Simulation summary

[transition-state theory on rev-vdW-DF2//r2SCAN+rVV10] bare Ru(0001) slab, reaction [C4H7O]* + MoCl5 → Cl* + [C4H7O]MoCl4* at a full inhibitor layer of butanal (bound by butanal → C4H7O* + ½ H2; 3.8 per nm²), 1.57 nm² surface unit cell, gas-phase pressure of 10 Pa (remark: not checked against measurements; from a constrained structure, not a true saddle; the adsorbed precursor is ionized, so this holds only at about one per cell; the rate leaves out the wait in a deeper state, so may be far too fast; the top may be a constrained point on the way into the layer; with estimated vibrations): log10 of the net rate per site in s⁻¹ at 250 °C, ignoring competing reactions = 4.1, log10 of the net rate per site in s⁻¹ at 400 °C, ignoring competing reactions = 4.0, log10 of the net rate per site in s⁻¹ at 550 °C, ignoring competing reactions = 2.1
[HSE06 on r2SCAN geometries] amorphous 3:1:2 indium-gallium-zinc oxide, Ga atom (bonded to 5 O; to 4 O without the defect; 3.27 Å from the defect) at an O vacancy (charge +2; the missing O was bonded to 2 In, 1 Ga and 1 Zn; nearest metals In at 2.1 Å, In at 2.3 Å, Ga at 2.4 Å, Zn at 2.9 Å and Ga at 3.3 Å) (remark: such values missed their lab check; a learned potential made the glass; includes a lasting rearrangement of the glass; the sign means little, as η is near 1): ⁷¹Ga quadrupole coupling constant (C_Q) = -24.2 MHz
[optB88-vdW on rev-vdW-DF2 geometries] unmodified tantalum (110), ordered monolayer of the carboxylic acid C9H18O2 (R-COOH → RCOO* + ½ H2, R = octyl), 1-molecule cell, 4.35 molecules/nm² (remark: this kind of calculation missed its lab check; such changes were mostly too negative; noisy by about 0.05 eV; a carboxylate has bent over, and binds through its carbon too): work function shift relative to the uncoated surface = -1.52 eV
[DFT-r2SCAN] a-InGaZnO4 (cooling rate 270 K/ps), Zn atom (bonded to 4 O; 3.47 Å from the defect) at an O vacancy (charge 0; the missing O was bonded to 2 Ga and 1 Zn; nearest metals Zn at 1.6 Å, Ga at 1.8 Å, Ga at 1.8 Å, Zn at 3.2 Å and In at 3.4 Å) (remark: such values missed their lab check; a learned potential made the glass): ⁶⁷Zn NQCC (C_Q) = 21.4 MHz, asymmetry ηQ of the quadrupole coupling tensor = 0.74
[CCSD(T)//PBE0-D3(BJ)] gas-phase reaction Ti(NMe2)(OiPr)3 → Ti(NMe2)(OiPr)2 + OiPr (remark: not checked against measurements): reaction enthalpy for bond cleavage at 298 K = 429.5 kJ mol⁻¹
[ωB97M-V/SMD//B3LYP-D4] aqueous cleavage of the Si-H bond of Si(OSiH3)3-H (a cluster model of silicon's native oxide) by water (helped by H3PO4), explicit solvation by 3 further H2O, 1 mol dm⁻³ etchant, associative mechanism as an alternative to the lowest route found (remark: this method missed its lab check): Δ‡G at 25 °C (greatest increase from the reactants or any preceding local minimum) = 118.3 kJ mol⁻¹
[transition-state theory on rev-vdW-DF2//r2SCAN+rVV10] bare Cu(111) slab, diethyl sulfide adsorbed, 0.88 nm² surface unit cell, gas-phase pressure of 10 Pa (remark: this method missed its lab check on desorption): base-10 logarithm of the equilibrium fractional coverage of the intact adsorbate at 250 °C, without reactions = -3.9
[r2SCAN ΔSCF on r2SCAN+rVV10 geometries] bare Mo(110), C atom (bonded to 3 H and N; 5.1 Å above the adsorbate-free surface's top heavy atom; one of 4 alike) of intact adsorbed Sn(NMe2)4, coverage 0.89 per nm² (remark: its lab check passed, but had no case like this; at best metastable, as a reacted form is lower; the hole is probably overscreened in this small cell; a charge-transfer final state, so the main line may lie higher): Fermi-referenced C 1s XPS binding energy calibrated to a single measured peak = 285.64 eV
[ωB97M(2)//PBE0-D3(BJ)] the gas-phase reaction GeMe3(CF3) → GeMe2(CF3) + Me: reaction enthalpy for bond cleavage at 298 K = 349.2 kJ mol⁻¹
[RPBE//r2SCAN+rVV10] otherwise H-terminated Ge(110), reaction SiH2Cl* + H* → SiH2* + HCl(g) (elimination from an adsorbed fragment; the group's Cl leaves with the other site's H) at two bonded surface atoms (Ge-SiH2Cl and Ge-H), 1.36 nm² surface cell (remark: not checked against measurements; other bonds change too): energy of reaction to the separated products = 1.74 eV, ΔE(ads. products), pre-desorption reaction energy = 1.74 eV, E_des (product) = 0.00 eV
[RPBE ΔSCF on r2SCAN+rVV10 geometries] O-terminated TiN(111) (1 ML of O on the sites of the next N layer, with H on one third of the O atoms), Cl atom (bonded to Mo; accepting an H bond from O; one of 3 alike) of intact adsorbed MoCl5, coverage 1.08 × 10¹⁴ cm⁻² (remark: its lab check passed, but had no case like this; an idealized termination; may be in another magnetic state; a bond of the surface opens): Fermi-referenced Cl 2p3/2 XPS binding energy calibrated to a single measured peak = 197.50 eV
[r2SCAN+rVV10] polar o-phase (Pca21) ZrO2 (111) film with 5 layers of metal ions and vacuum on both sides, polar c direction, ε∥ = +3% (biaxial), each 49 Å² cell carrying 1 extra OH⁻ on its positive surface and 1 extra H⁺ on its negative surface (remark: not checked against measurements; sensitive to the arrangement of H; the k-mesh can miss a band edge): ionization energy I at the face with positive polarization charge = 6.85 eV, IP on the negative side of the polarization = 6.05 eV, χ (P⁺ surface) = 2.70 eV, EA of the negatively polarized surface = 1.90 eV, calculated energy gap (counting any surface states) = 4.15 eV
[ωB97M-V//ωB97X-D3(BJ)] the gas-phase dissociative electron attachment e⁻ + WO2(NH2)2 → WO2(NH2) + NH2⁻ (remark: not checked against measurements): thermochemical threshold at 0 K = 3.63 eV
[PBEsol ΔSCF on r2SCAN+rVV10 geometries] dried a-SiO2 slab with a free OH coverage of 1.4 nm⁻² and strained Si exposed at the surface, S atom (bonded to H and C, and to Si of the surface) of intact adsorbed BuSH, coverage 0.69 × 10¹⁴ cm⁻² (remark: not checked against measurements; one small patch, and a learned potential made the glass; the surface is metastable, as it has a lower form): core-level S 2p3/2 binding-energy shift (relative to S bonded to H and C in gaseous BuSH) = 1.66 eV
[transition-state theory on rev-vdW-DF2//r2SCAN+rVV10] amorphous HfO2 with 6.7 OH/nm², p-toluidine adsorbed, 1.19 nm² supercell (remark: not checked against measurements; one patch of a glass that a learned potential made): Ea(molecular desorption, 250 °C) in the Arrhenius rate law = 1.18 eV, base-10 logarithm of the rate constant for desorption of the intact molecule in s⁻¹ at 150 °C = 4.8, base-10 logarithm of the rate constant for desorption of the intact molecule in s⁻¹ at 250 °C = 7.5, base-10 logarithm of the rate constant for desorption of the intact molecule in s⁻¹ at 350 °C = 9.3, base-10 logarithm of the rate constant for desorption of the intact molecule in s⁻¹ at 450 °C = 10.6
[DFT-r2SCAN] TaN in P-6m2, vacancy-mediated migration of aluminum, occupying the Ta lattice site, associated with a missing Ta atom (remark: not checked against measurements; a structure wasn't relaxed in its final electronic state): impurity–vacancy binding energy (positive if attractive) = 0.66 eV